Simulation summary

With HSE06, we obtain for Ga2ZrO5 (Cmcm) a strong-absorption onset (α = 10 μm⁻¹) of 6.204 eV, a reflectance at 589 nm of 9.855 %, a refractive index at 589 nm of 1.915, an extinction coefficient at 589 nm of 0.000, a refractive index at 193 nm of 2.593 and an extinction coefficient at 193 nm of 0.219.

With rVV10, we obtain for chrysene (C<sub>18</sub>H<sub>12</sub>) (pressurized to 1 GPa) a harmonic mean of the directional hole effective masses of 1.678 m0.

With PET-OMat-S (machine-learned potential), we obtain for Sr<sub>2</sub>PtI (P2<sub>1</sub>/m) an incompressibility of 28 GPa.

Calculations on Cu2In2S3Te (C2) with TASK yield a theoretical VBM–CBM gap of 0.87 eV.

Calculations on La<sub>4</sub>PtO<sub>8</sub> (Cmmm) with PET-OMAD-S (machine-learned potential) yield a volume of 14.7 Å^3/atom.

With Stillinger-Weber (force field), we obtain for Cd3Zn3SSe5 (P3m1) a shear modulus (VRH average) of 31.88 GPa, an aggregate Young's modulus Y (VRH) of 81.86 GPa, an elastic constant C<sub>11</sub> of 114.1 GPa, an elastic constant C<sub>12</sub> of 45.14 GPa, an elastic constant C<sub>13</sub> of 36.64 GPa and an elastic constant C<sub>33</sub> of 104.6 GPa.

Calculations on SmNiSi (I41md) with PBEsol yield a cell parameter a of 4.045 Å, a lattice constant c of 13.60 Å, a crystal density of 7.077 g/cm^3 and an average nearest-neighbor distance of 2.531 Å.

Calculations on SrIn (Cmcm) with r2SCAN yield a crystal density of 4.774 g/cm^3, an average nearest-neighbor distance of 3.286 Å, a cell parameter a of 4.381 Å, a b lattice parameter of 12.83 Å, a lattice constant c of 5.009 Å and a shortest distance between indium and a neighbouring atom of 3.112 Å.

With rSCAN, we obtain for Sc<sub>5</sub>As<sub>4</sub>Te (Immm) a density of states within about 0.2 eV of the Fermi energy of 0.211 states/eV per atom.

Calculations on Bi6O8S (R-3) with PBEsol+D3(BJ) yield a theoretical VBM–CBM gap of 1.91 eV.

Calculations on SrLa<sub>2</sub>Ni<sub>3</sub>Ag<sub>3</sub> (P-62m) with PBEsol yield a formation energy per atom of -0.13 eV atom⁻¹.

Calculations on InBrF (C2/m) with HSE06+D3(BJ) yield a theoretical VBM–CBM gap of 3.01 eV.

Calculations on C<sub>7</sub>H<sub>7</sub>NO<sub>3</sub>S (P-1) (pressurized to 6 GPa) with GW (G0W0@r2SCAN) yield a theoretical direct gap E<sub>g</sub>,dir of 3.782 eV.

Calculations on LiGaSnSe<sub>4</sub> (Aem2) with AK13 (remark: doubtful) yield a harmonic mean of the directional hole effective masses of 1.292 m0.

Calculations on Li<sub>2</sub>Al<sub>2</sub>SeS<sub>3</sub> (Amm2) (P1-ordered, unlike-pair fraction 50%) with SCAN (remark: doubtful: it includes the strain energy of another functional's geometry) yield an E − E(C2 ordering) of 133.2 meV atom⁻¹.

With HISS, we obtain for LaMnSbO<sub>6</sub> (P312) (pressurized to 9 GPa) a theoretical VBM–CBM gap of 5.05 eV.

With PET-OMat-S (machine-learned potential), we obtain for FePdNi (Ama2) an incompressibility of 159 GPa.

With rVV10, we obtain for C<sub>18</sub>H<sub>4</sub>Cl<sub>4</sub>P<sub>4</sub>S<sub>4</sub> (P-1) a formation energy per atom of 0.06 eV atom⁻¹.

With LDA, we obtain for LiCd2GaSe4 (I-4) (remark: without LO-TO splitting) a top zone-centre optical mode of 399 cm⁻¹.

Calculations on NbV<sub>7</sub>B<sub>8</sub> (C2) (+1% (001) biaxial strain) with r2SCAN yield a volume of 9.5 Å^3/atom.

Calculations on WRu2Zn (Fm-3m) with HSEsol yield a density of states within about 0.2 eV of the Fermi energy of 0.066 states/eV per atom, a shear modulus (VRH average) of 148.1 GPa, an aggregate Young's modulus Y (VRH) of 382.8 GPa, an elastic constant C<sub>11</sub> of 479.4 GPa, an elastic constant C<sub>12</sub> of 222.2 GPa and an elastic constant C<sub>44</sub> of 162.7 GPa.

With PBEsol, we obtain for MnPt<sub>2</sub>Sb (I4/mmm) a magnetocrystalline anisotropy constant K (K > 0 for an easy axis) of -3.101 MJ/m³, a M<sub>orb</sub> for the most magnetic atomic species of 0.012 Bohr magnetons, a Voigt-Reuss-Hill Poisson ratio ν<sub>VRH</sub> of 0.404, a longitudinal acoustic velocity (polycrystalline average) of 3.834 km/s, an aggregate shear-wave velocity V<sub>S</sub> of 1.540 km/s and a Debye temperature from elastic wave velocities of 205.7 K.

With MACE-MPA-0 (machine-learned potential), we obtain for CuFeNi<sub>4</sub> (Pmmm) an incompressibility of 179 GPa.

With r2SCAN, we obtain for In<sub>2</sub>AlAs<sub>3</sub> (I4/mmm) a cell parameter a of 3.927 Å, a lattice constant c of 16.72 Å, a crystal density of 6.201 g/cm^3 and an average nearest-neighbor distance of 2.708 Å.